DFT results

- Ti2MoCN2 (I4mm): r2SCAN crystal density 6.486 g/cc, average nearest-neighbor distance ⟨d_NN⟩ 2.092 Å, lattice constant a 3.025 Å, unit cell dimension c 12.97 Å, mean distance between the molybdenum site and the 6 closest atoms 2.159 Å
- ZnHg3S4 (P-43m): PBEsol crystal density 6.943 g/cc, average nearest-neighbor distance ⟨d_NN⟩ 2.416 Å, lattice constant a 5.751 Å, mean Zn–neighbor distance (4 nearest neighbors) 2.339 Å, mean Hg–neighbor distance (4 nearest neighbors) 2.545 Å
- HfTi3Ni4Sn4 (P-43m): PBEsol crystal density 8.280 g/cc, average nearest-neighbor distance ⟨d_NN⟩ 2.552 Å, lattice constant a 5.915 Å, mean Hf–neighbor distance (4 nearest neighbors) 2.589 Å, mean Ti–neighbor distance (4 nearest neighbors) 2.552 Å
- wurtzite mercury sulfide: PBEsol crystal density 7.564 g/cc, average nearest-neighbor distance ⟨d_NN⟩ 2.547 Å, lattice constant a 4.167 Å, unit cell dimension c 6.794 Å, smallest separation between any mercury atom and another atom 2.547 Å; vs experimental value: HgS (phase not stated): density 7.73 g/cm³
- ScYAlN3 (P3m1): PBEsol crystal density 4.992 g/cc, average nearest-neighbor distance ⟨d_NN⟩ 2.210 Å, lattice constant a 3.180 Å, unit cell dimension c 7.704 Å, mean distance between the yttrium site and the 6 closest atoms 2.340 Å
- HfWTiC3 (hafnium tungsten titanium carbide) (P3m1, trigonal): PBEsol crystal density 11.52 g/cc, average nearest-neighbor distance ⟨d_NN⟩ 2.188 Å, lattice constant a 3.120 Å, unit cell dimension c 7.628 Å, mean distance between the titanium site and the 6 closest atoms 2.179 Å
- NiAl3 (P-6m2): PBEsol crystal density 4.088 g/cc, average nearest-neighbor distance ⟨d_NN⟩ 2.536 Å, lattice constant a 2.809 Å, unit cell dimension c 8.301 Å, mean distance between the aluminum site and the 12 closest atoms 2.756 Å; vs experimental value: NiAl3 (Pnma): density 3.957 g/cm³ (X-ray)
- fcc silver, +1.5% biaxial strain in the (001) plane: PBEsol crystal density 10.68 g/cc, average nearest-neighbor distance ⟨d_NN⟩ 2.856 Å, shortest Ag nearest-neighbour distance 2.856 Å, longest Ag bond length in the first coordination shell 2.910 Å, strain perpendicular to the (001) plane -2.247 %; vs experimental value: unstrained Ag (Fm-3m): density 10.49 g/cm³ (at STP)